| crystal | symmetry | case | functional | absolute Seebeck coefficient S(T = 300 K) at doping level N = 1e+18 cm⁻³ [uV/K] | absolute Seebeck coefficient S(T = 300 K) at doping level N = 1e+19 cm⁻³ [uV/K] | absolute Seebeck coefficient S(T = 300 K) at doping level N = 1e+20 cm⁻³ [uV/K] | absolute Seebeck coefficient S(T = 300 K) at doping level N = 1e+21 cm⁻³ [uV/K] |
|---|---|---|---|---|---|---|---|
| 8H-SiC | P63mc | holes | r²SCAN with spin–orbit coupling | 608 | 410 | 216 | 71 |